sellaite (MgF₂) (+1% (001) biaxial strain, out-of-plane dimension fixed) was studied in PBE+D3(BJ), where its calculated band gap equals 6.9 eV. Experiment gives unstrained MgF2 (P42/mnm) a band gap of 12.2 eV.
Within rSCAN, a sheet of Mo2Te3S (remark: doubtful) is found to have an ionization potential (IP) of 4.9 eV.
La₂NP (space group R3̄m) ((0001) in-plane biaxial strain of -0.5%) was studied in PET-OMAD-S (machine-learned potential), where its atomic volume equals 22 Å³/atom.
Within PBE+D3(BJ), SrLi₂Si₂ (space group I4/mmm) is found to have a near-Fermi-level density of states (DOS, window half-width ≈ 0.2 eV) of 0.376 states/eV per atom.
Within PBEsol, rock-salt CaS is found to have a calculated band gap of 2.2 eV. As measured, it has a band gap of 4.41 eV.
Within SevenNet-l3i5 (machine-learned potential), Mg3Zn5O8 (space group Pm) (Pm order with 54% unlike pairs) is found to have a relative energy taking the Pm atomic ordering with 42% unlike-species pairs as zero of -0.130 meV atom⁻¹.
Within PBEsol, Si4CGe3 (space group Amm2) (-0.8% uniaxial strain along [010]) is found to have a ΔE vs. the undeformed cell of 0.582 meV atom⁻¹ and a uniaxial stress (+ tensile, − compressive) of -1.292 GPa.
Within LDA, NaZn₂Al₂ (space group I4/mmm) (under +2.4% shear between [001] and [110]) is found to have a mean distance to the closest neighbouring atom of 2.656 Å, a shortest Na–neighbor distance in the first coordination shell of 3.025 Å and a maximum first-shell bond length around sodium of 3.077 Å.
Within PBE, HgGa₂S₄ (space group I4̄) (same cell size and shape as HgGa₂Se₄) (remark: without LO-TO splitting) is found to have a top zone-centre optical mode of 302 1/cm.
Within PBE, InGa₂As₃ (space group P3m1) is found to have an a-axis length of 4.170 Å, a c-axis lattice parameter of 10.24 Å, a crystal density of 5.155 g/cm^3 and a mean distance to the closest neighbouring atom of 2.517 Å.
Ru₄Pd (space group P3̄m1) was studied in PBE, where its near-Fermi-level density of states (DOS, window half-width ≈ 0.2 eV) equals 0.987 states/eV per atom.
Within r2SCAN+rVV10, cubic Mg₂Ge (pressure: 1.5 GPa) is found to have an atomic volume of 21 Å³/atom.